Within DFT-r2SCAN, an In atom (bonded to 5 O and 1 H; to 6 O without the defect; 1.98 Å from the defect) at an O vacancy holding one H (charge +1; as H on metal; the missing O was bonded to 3 In; nearest metals In at 2.0 Å, In at 2.1 Å, In at 2.2 Å, In at 3.2 Å and Ga at 3.6 Å) in amorphous In-Ga-Zn oxide (In:Ga:Zn = 3:1:1) (remark: such values missed their lab check, which had only other elements; a learned potential made the glass) is found to have a quadrupole coupling C_Q of ¹¹⁵In of 163 MHz and a field-gradient asymmetry η of 0.62.
Within DFT-r2SCAN, a freestanding [100]-oriented nanowire, 1.69 nm in diameter, of Mo (Im-3m, #229) (45-atom repeat unit) (remark: this method missed its lab check on elements' work functions) is found to have a work function of 4.06 eV.
The reaction Ru(dmbd)(CO)3 → Ru(dmbd)(CO)2* + CO* (Ru(dmbd)(CO)3 = tricarbonyl(2,3-dimethylbutadiene)ruthenium) at a full inhibitor layer of ethanol (bound by EtOH → C2H5O* + ½ H2; 4.7 per nm²) on clean (111) surface of copper (1.48 nm² of surface per supercell) was studied in rev-vdW-DF2//r2SCAN+rVV10 (remark: not checked against measurements; from a constrained structure, not a true saddle; the inhibitors move aside, over an unknown barrier), where its transition-state energy (relative to the separated reactants) equals 0.86 eV and its activation barrier (from the adsorbed state) equals 1.25 eV.
the reaction Ta((CH3)3CNH)(NH2)* + H* → Ta(NH2)* + (CH3)3CNH2* on N-terminated ε-TaN(10-11) was studied in harmonic transition-state theory on RPBE//rev-vdW-DF2, where its log10 of the forward rate constant in s⁻¹ (200 °C, per site at unit coverages) equals -7.8, its log10 of the forward rate constant in s⁻¹ (300 °C, per site at unit coverages) equals -4.0, its log10 of the forward rate constant in s⁻¹ (400 °C, per site at unit coverages) equals -1.3 and its log10 of the backward rate constant in s⁻¹ (300 °C, per site at unit coverages) equals 4.4.
Within HSE06 (partly with r2SCAN force constants) + T-matrix and Boltzmann transport, Cu_Si in 4H-SiC (P6_3mc, #186) (4H structure, hexagonal Si lattice site, charge-neutral, spin moment 3 μ_B per defect, 1×10²⁰ defects per cm³, orientation-averaged) (remark: the same calculation in r2SCAN missed its lab check; leaves out scattering by the defect's spin or reorientation; from a small supercell, whose images affect the defect strongly) is found to have a lattice thermal conductivity at 300 K (with only the defect's mass change) of 271 W/(m K) and a lattice thermal conductivity at 300 K (with only the defect's force-constant change) of 283 W/(m K).
the gas-phase reaction MoCl5 + cyclo[CH2SiH2CH2SiH2] → Mo(CH2SiH2CH2SiH2Cl)Cl4 (second reactant: a molecular model of a carbosilane ring of two Si; surface modeled: a low-k organosilicate) was studied in ωB97X-D3(BJ), where its Hirshfeld charge on the Mo in the product equals 0.66 e and its Hirshfeld charge on the Si at the reaction site in the product equals 0.33 e.
Within optB88-vdW//rev-vdW-DF2, the reaction AlH(Me-amd)* → Al(Me-amd)* + H* on Ru(0001) (Me-amd: N,N'-dimethylacetamidinate) (remark: this method puts whole depositions too far uphill) is found to have a reaction energy (each species adsorbed separately) of 0.00 eV.
Au interstitial migration in α-quartz SiO2 (P3_221, #154) (path: the lowest for long-range travel along one line, charge -1) was studied in DFT-PBEsol (remark: a rival form or path lies close; not checked against measurements), where its lowest principal value of the saddle's elastic dipole less the ground state's orientation average (positive if it expands the crystal) equals -5.1 eV, its middle principal value of the saddle's elastic dipole less the ground state's orientation average (positive if it expands the crystal) equals 0.3 eV and its highest principal value of the saddle's elastic dipole less the ground state's orientation average (positive if it expands the crystal) equals 2.6 eV.
The reaction Zn* + Cl* + CH4(g) → Zn(CH3)* + HCl(g) at a top Zn atom (originally bonded to 4 Cl) on δ-ZnCl2(100) (1.82 nm² cell) was studied in r2SCAN+rVV10 (remark: not checked against measurements; a state may be metastable), where its reaction energy of the ligand's uptake equals 2.19 eV.
Within rev-vdW-DF2, rock salt NiH is found to have a highest phonon frequency, without LO-TO splitting of 876 cm-1, a zero-point energy of 0.077 eV/atom and a vibrational entropy at 298 K per mole of formula units of 35.9 J/(mol K).
The reaction RuO4 → RuO4 (which only trades O with the surface, and is left with no bond to it) on a-WO3 surface (4.1 OH nm⁻²) representing the native oxide of tungsten (at a gas pressure of 10 Pa, in a 1.46 nm² simulation cell) was studied in transition-state theory on optB88-vdW//r2SCAN+rVV10 (remark: r2SCAN+rVV10 missed its lab check on sticking probabilities; a product has no bond to the surface, and might desorb; one patch of a glass that a learned potential made; the product can fall back, so it assumes a further step that takes 1 s; the saddle covers only part of the step; the saddle may be that of another motion), where its log10 of the net rate per site in s⁻¹, ignoring competing reactions (150 °C) equals -6.7, its log10 of the net rate per site in s⁻¹, ignoring competing reactions (250 °C) equals -7.0, its log10 of the net rate per site in s⁻¹, ignoring competing reactions (350 °C) equals -7.8 and its log10 of the net rate per site in s⁻¹, ignoring competing reactions (450 °C) equals -8.3.
The reaction N-H* + hexyne → N-(hexyne·H)* (hexyne = 3-hexyne) on AlN(0001), with NH2 on three in four of the top Al atoms and NH3 on the rest (1.00 nm² cell, gas at 10 Pa) was studied in transition-state theory on HSE06-D3(BJ)//r2SCAN+rVV10 (remark: r2SCAN+rVV10 missed its lab check on sticking probabilities; a higher saddle may lie on the way; a lower path may exist; the polar slab has an unscreened field), where its Arrhenius activation energy of the reaction from the adsorbed state (250 °C) equals 1.94 eV, its log10 of the rate constant of the reaction from the adsorbed state in s⁻¹ (250 °C) equals -7.4, its log10 of the reverse rate constant in s⁻¹ (250 °C) equals -4.4 and its log10 of the forward rate per site in s⁻¹, ignoring the reverse reaction (250 °C) equals -15.4.
An In atom (neighbours O at 2.11, 2.19, 2.21 and 2.38 Å; H at 2.10 Å; nearest metal Ga at 3.03 Å; 1.94 Å from the defect) with the most spin in its sphere at an O vacancy holding one H (charge 0; as H on metal; the missing O was bonded to 2 In and 1 Ga; nearest metals In at 1.9 Å, Ga at 2.0 Å, In at 2.2 Å, Zn at 3.9 Å and Zn at 3.9 Å) in amorphous InGaZnO4 with a low mass density of 5.53 g cm⁻³ was studied in LAK on r2SCAN geometries (remark: not checked against measurements; a learned potential made the glass; the isotropic part lacks core polarization; this form is never the stable one in HSE06), where its isotropic ¹¹⁵In hyperfine coupling equals 2350 MHz, its principal ¹¹⁵In hyperfine value (smallest in size) equals 2281 MHz, its principal ¹¹⁵In hyperfine value (middle in size) equals 2287 MHz and its principal ¹¹⁵In hyperfine value (largest in size) equals 2481 MHz.
Within transition-state theory on r2SCAN+rVV10 (no better than guessing on published processes), the initial uptake of MoO2Cl2 after the inhibitor (dimethylamino)trimethylsilane (100 Pa; a full layer wherever it stays) on pair of bare Pt(111) and, as its reference, amorphous HfO2 with 6.7 OH/nm² (precursor partial pressure 10 Pa) (remark: this method missed its lab check on sticking probabilities; first steps on ideal surfaces, not a film's selectivity; one patch of a glass that a learned potential made; the limits are for a further step that takes 1 s or no time; this approach missed its lab check on selectivity; uptake on Pt(111) may be too high) is found to have a lower limit of log10 of the uptake rate on Pt(111) over that on HfO2 (250 °C) of -3.3 and a upper limit of log10 of the uptake rate on Pt(111) over that on HfO2 (250 °C) of 2.0.
the gas-phase reaction Al(C2H5)Cl2 → Al(C2H5)Cl + Cl was studied in RPBE//PBE0-D3(BJ) (remark: not checked against measurements), where its reaction enthalpy at 298 K equals 454.6 kJ/mol.
Within transition-state theory on PBEsol with r2SCAN+rVV10's prefactor, an isolated Cu adatom on W(110) under 3% biaxial tensile strain (remark: not checked against measurements) is found to have a rate per path of hopping in the easiest direction (25 °C) of 720000 s⁻¹, a rate per path of hopping in the easiest direction (100 °C) of 1.2e+07 s⁻¹, a rate per path of hopping in the easiest direction (250 °C) of 2.8e+08 s⁻¹ and a rate per path of hopping in the easiest direction (400 °C) of 1.7e+09 s⁻¹.
surface-bound Al(N(CH3)2)2(acac) on RhAl(110) terminated by both aluminum and rhodium atoms (acac: acetylacetonate) was studied in r2SCAN+rVV10//rev-vdW-DF2 (remark: the same calculation in rev-vdW-DF2 missed its lab check), where its adsorption energy (negative if bound) equals -2.69 eV and its formation energy (against Al(s), CH4(g), H2O(g), NH3(g) and H2(g)) equals 5.20 eV.
Within ωB97M-V//ωB97X-D3(BJ), the exchange reaction ZrCl4(g) + SiH(CH3)3(g) → ZrHCl3(g) + SiCl(CH3)3(g) (remark: not checked against measurements) is found to have a reaction enthalpy at 298 K of 78.8 kJ/mol, a Gibbs energy of reaction at 100 °C and 1 bar of 73.8 kJ/mol, a Gibbs energy of reaction at 200 °C and 1 bar of 72.1 kJ/mol, a Gibbs energy of reaction at 300 °C and 1 bar of 70.3 kJ/mol and a Gibbs energy of reaction at 400 °C and 1 bar of 68.4 kJ/mol.
gaseous SiH2Br2 (name: dibromosilane) was studied in B2GP-PLYP-D3(BJ)//ωB97X-D3(BJ) (remark: not checked against measurements), where its adiabatic electron affinity equals 0.65 eV and its anion vertical detachment energy equals 2.57 eV.
dissociative electron ionisation of isolated Nb(OH) (products: Nb, OH⁺, 2 e⁻) was studied in PBE0-D3(BJ)//ωB97X-D3(BJ) (remark: not checked against measurements), where its thermochemical threshold energy at 0 K equals 17.54 eV.
Within scalar-relativistic r2SCAN, an isolated pair of neutral Fe and Pd atoms (lowest electronic state found, head-on collision, by centre-of-mass energy) (remark: not checked against measurements) is found to have a distance of closest approach (at 1000 eV) of 0.603 Å and a distance of closest approach (at 3000 eV) of 0.4268 Å.
Within DFT-HSE06, a near-interface Ga dangling bond with three N back-bonds at SiO2 on both polar faces of GaN (depth 0.6 Å in the GaN, Ga-polar (0001) face against SiO2, interface 1) (remark: one site in one model; shallow levels aren't counted) is found to have a stable charge with the Fermi level at the VBM of GaN of 1 e and a stable charge with the Fermi level at the CBM of GaN of 0.00 e.
the reaction RhCp(CO)2* + O* → RhCp(CO)* + CO2* on Rh(111) precovered with 5.1 O per nm² (slab area 1.57 × 10⁻¹⁴ cm² per cell) was studied in rev-vdW-DF2 (remark: the barrier may be too high, as the path starts above the reactants' lowest state), where its Rh-C distance in the transition state (breaking bond) equals 2.00 Å, its C-O distance in the transition state (forming bond) equals 1.72 Å, its magnitude of the transition state's imaginary frequency (rigid slab) equals 314 cm-1, its net Bader charge on the adsorbate in the transition state equals -0.44 e and its zero-point correction to the forward barrier equals -0.03 eV.
K_i in h-BN (P6_3/mmc, #194) (best-case growth conditions for incorporation, μ_K = 0 eV with the elemental standard state as zero) was studied in r2SCAN+rVV10 with HSE06 band edges (remark: a lower state may be missing; not converged with the cell's size; not checked against measurements), where its formation energy with Fermi level at valence band top (charge +1) equals -0.93 eV and its formation energy with Fermi level in mid gap equals 1.83 eV.